Computed values

orthorhombic Mo₄C₃Si [Pmm2]
functional: DFT (LDA)
density of electronic states g(E) within roughly 0.4 eV on either side of the Fermi level: 0.367 states/eV per atom

Ga4AlN2As3 [R3m], neutral As vacancy (site 2 of 3), 30-atom cell
functional: hybrid DFT (HSE06)
density of electronic states g(E) within roughly 0.4 eV on either side of the Fermi level: 0.108 states/eV per atom

Ta4V5WC5 [P3m1], B substituting for C (site 1 of 5), 5% B
functional: HSEsol
density of electronic states g(E) within roughly 0.4 eV on either side of the Fermi level: 0.292 states/eV per atom

tetragonal Zr₂Si [I4/mcm]
functional: r2SCAN+rVV10
density of electronic states g(E) within roughly 0.4 eV on either side of the Fermi level: 0.518 states/eV per atom

rhombohedral Ca₂Pt₃Sb [R-3m], point defect Sb_Ca⁰, 24-atom cell
functional: DFT (r2SCAN)
density of electronic states g(E) within roughly 0.4 eV on either side of the Fermi level: 0.374 states/eV per atom

tetragonal Pt₁₂Si₃Ge [P-42m]
functional: DFT (r2SCAN)
density of electronic states g(E) within roughly 0.4 eV on either side of the Fermi level: 0.354 states/eV per atom

Ba2Mg2Ga [P-1]
functional: hybrid DFT (HSE06)
density of electronic states g(E) within roughly 0.4 eV on either side of the Fermi level: 0.545 states/eV per atom

monoclinic Ga₄N₂PAs [Pm], point defect Zn_Ga (site 1 of 4), 1 in 16
functional: DFT-PBEsol
density of electronic states g(E) within roughly 0.4 eV on either side of the Fermi level: 0.127 states/eV per atom

rhombohedral SnSbAs₂ [R3m], point defect Bi_Sn, 14.3% Bi
functional: hybrid DFT (HSE06)
density of electronic states g(E) within roughly 0.4 eV on either side of the Fermi level: 0.339 states/eV per atom

TaMoTe₄, 2D sheet
functional: DFT (r2SCAN)
density of electronic states g(E) within roughly 0.4 eV on either side of the Fermi level: 0.395 states/eV per atom

Ca5Ir3O12 [P-62m], Li substituting for Ca (6-fold site), 1 in 10
functional: TM
density of electronic states g(E) within roughly 0.4 eV on either side of the Fermi level: 0.590 states/eV per atom

Cu3PSe4 [P-43m], neutral Se vacancy, 32-atom cell
functional: DFT (LDA)
density of electronic states g(E) within roughly 0.4 eV on either side of the Fermi level: 0.325 states/eV per atom

monoclinic TaW₂S₅Se [Cm]
functional: BEEF-vdW
density of electronic states g(E) within roughly 0.4 eV on either side of the Fermi level: 0.401 states/eV per atom

tetragonal Hf₂Ir₂CoNiAl₂ [P-4m2], point defect Ru_Ir (site 1 of 2), 1 in 8
functional: DFT-PBEsol
density of electronic states g(E) within roughly 0.4 eV on either side of the Fermi level: 0.516 states/eV per atom
spin polarisation of the electronic states near the Fermi level: 11.98 %
highest spin moment of any atom: 0.928 μ_B

Ti4Ru5Si [P4/mmm], neutral Ti-on-Ru antisite (site 1 of 3), 40-atom cell
functional: hybrid DFT (HSE06)
density of electronic states g(E) within roughly 0.4 eV on either side of the Fermi level: 0.268 states/eV per atom

hexagonal Hf₂S [P6₃/mmc]
functional: hybrid DFT (HSE06)
density of electronic states g(E) within roughly 0.4 eV on either side of the Fermi level: 0.338 states/eV per atom